DFT results

| Formula | Symmetry | Functional | Result |
|---|---|---|---|
| Rb2Rh(IO3)6 | R-3, no. 148 | HSE06 hybrid DFT | computed smallest direct band-gap energy E_g,dir 1.73 eV |
| Na2FeSnO4 | P2/m, no. 10 | HSE06 hybrid DFT | computed smallest direct band-gap energy E_g,dir 1.78 eV; computed band gap including spin-orbit coupling 1.71 eV |
| Na4VO4(OH) | Pnma, no. 62 | r2SCAN meta-GGA | mean atoms-in-molecules (AIM) basin volume for Na 8.4 Å3; mean atoms-in-molecules (AIM) basin volume for V 7.6 Å3; mean atoms-in-molecules (AIM) basin volume for O 18.3 Å3; mean atoms-in-molecules (AIM) basin volume for H 3.5 Å3 |
| Ca4AgO5 | I4/m | r2SCAN meta-GGA | net magnetization 0.015 T; P(E_F) -60 % |
| Ta4CSe5 | C2/m, no. 12 | r2SCAN meta-GGA | D(E_F) 0.21 per eV per atom |
| C11H8N4 | P21/m | r2SCAN+rVV10 | n(C 2p) per atom summed over filled states 2.6; centre of gravity of the occupied C 2p states with respect to the top of the valence band -4.33 eV; n(H 1s) per atom summed over filled states 0.7; centre of gravity of the occupied H 1s states with respect to the top of the valence band -4.62 eV; n(N 2p) per atom summed over filled states 3.5; centre of gravity of the occupied N 2p states with respect to the top of the valence band -2.96 eV |
| Bi2CdTcO6 | R3, no. 146 | r2SCAN shifted to the HSE06 gap | RI (long-wavelength limit) 2.46; optical dielectric constant 6.03; n(589 nm) 2.61; Δn (long-wavelength limit) 0.087; birefringence at a wavelength of 589 nm 0.124; direct absorption onset at α = 1 μm⁻¹ 2.79 eV |
| Ba3Sr5Cu6Co2O24 | Cm, no. 8 | r2SCAN meta-GGA | mean atoms-in-molecules (AIM) basin volume for Ba 20.0 Å3; mean atoms-in-molecules (AIM) basin volume for Sr 15.1 Å3; mean atoms-in-molecules (AIM) basin volume for Cu 7.4 Å3; mean atoms-in-molecules (AIM) basin volume for Co 6.7 Å3; mean atoms-in-molecules (AIM) basin volume for O 11.6 Å3 |